formula; space group; functional; result
Sn₂Ni₂TaY; R3m, no. 160; MACE-MPA-0 (machine-learned potential); "C44 57.47 GPa; Poisson's ratio ν_H in the Hill approximation 0.295; longitudinal acoustic velocity (polycrystalline average) 4.607 km s⁻¹; isotropic aggregate V_S 2.485 km s⁻¹; elastic Debye temperature θ_D 306.2 K"
Co₃Nb₂Si; P6₃/mmc, no. 194; DFT (PBEsol); "C44 96.51 GPa; Poisson's ratio ν_H in the Hill approximation 0.285; longitudinal acoustic velocity (polycrystalline average) 6.948 km s⁻¹; isotropic aggregate V_S 3.808 km s⁻¹; elastic Debye temperature θ_D 545.9 K"
VGe₂; I4/mmm, no. 139; PET-OMat-S (machine-learned potential); "C44 125.1 GPa; Poisson's ratio ν_H in the Hill approximation 0.222; longitudinal acoustic velocity (polycrystalline average) 5.847 km s⁻¹; isotropic aggregate V_S 3.494 km s⁻¹; elastic Debye temperature θ_D 467.6 K"
CuSnSb2; I-42d; PET-OMAD-S (machine-learned potential); "C44 8.54 GPa; Poisson's ratio ν_H in the Hill approximation 0.448"